K2 O4 Pt1 Rb1 [#119] was studied in r²SCAN, where its EFG V<sub>zz</sub> (Rb) equals -1.31 ×10²¹ V/m², its EFG asymmetry parameter η at the Rb site equals 0.00, its Rb quadrupolar coupling constant C<sub>Q</sub> (absolute value) equals 4.24 MHz, its highest pure quadrupole resonance frequency of rubidium equals 2.12 MHz, its EFG V<sub>zz</sub> (O) equals -8.90 ×10²¹ V/m² and its EFG asymmetry parameter η at the O site equals 0.03.